Computed values

r²SCAN predicts that orthorhombic TaRuNiPt [Pmmm] has a density of states within about 0.4 eV of the Fermi level of 0.647 states/eV per atom. SevenNet-l3i5 (machine-learned potential) predicts that a (100)-oriented tetragonal Ru₂CuAl₃ surface [P4/nmm] (10.6 Å thin film) has a surface energy of 1.8 J/m². r²SCAN gives Sn substituting for Ga in BaSrGa4O8 [Imm2] (1 in 8) a net spin moment of the cell of 1 μB and a largest spin moment on one atom of 0.159 μB. GGA-PBEsol predicts that tellurium incorporated on the bromine sublattice in monoclinic H₄MnO₂Br₂ [C2/m] (1 of 8 replaced) (remark: not the ground state) has a net spin moment of the cell of 19 μB and a largest spin moment on one atom of 4.187 μB. vdW-DF-cx gives the (100) surface of CaPd2GaGe [P4/nmm] (6.2 Å film) a density of states within about 0.2 eV of the Fermi level of 0.669 states/eV per atom. HSE06 gives a neutral strontium vacancy defect (3-fold site) in tetragonal Sr₈PtBi₅ [I4̄] (simulation box of 28 atoms) a density of states within about 0.4 eV of the Fermi level of 0.147 states/eV per atom. GGA-PBEsol predicts that the (010) surface of La3Pt2NiZnSn2 [Amm2] (12.9 Å film) has a work function of 2.8 eV. r²SCAN predicts that a (110)-oriented orthorhombic MgNiSi surface [Pnma] (10.1 Å thin film) has a work function of 4.3 eV. HSE06 predicts that a (112̄0)-oriented rhombohedral RbEuS₂ surface [R3̄m] (4.1 Å thin film) (remark: doubtful: it includes the strain energy of another functional's geometry) has a surface energy of 0.5 J/m². GGA-PBEsol predicts that monoclinic Ta₂SnO₆ [C2/m] (remark: without LO-TO splitting) has a highest zone-center phonon of 803 cm⁻¹. PET-OMat-S (machine-learned potential) predicts that a (100)-oriented tetragonal VCr₇ surface [I4/mmm] (6.0 Å thin film) has a surface energy of 3.2 J/m². HSE06 gives Ge substituting for Sb (site 1 of 2) in Sr8Sb5Te [I-4] (1 in 10) a density of states within about 0.4 eV of the Fermi level of 0.381 states/eV per atom. r²SCAN gives rhombohedral Ca₂MgAl₃ [R3̄m] a lattice constant a of 5.779 Å and a lattice constant c of 14.06 Å. HISS predicts that hexagonal ScTe [P6₃/mmc] has a density of states within about 0.4 eV of the Fermi level of 0.466 states/eV per atom. LDA gives magnesium incorporated on the silver sublattice in orthorhombic AgC₂N₃ [Pnma] (1 of 8 replaced) (remark: doubtful: it includes the strain energy of another functional's geometry) a substitution energy of -1.9 eV. SevenNet-0 (machine-learned potential) predicts that MgPbSSe [P-6m2] has a lowest optical phonon at the zone centre (negative if imaginary) of 26.40 cm⁻¹.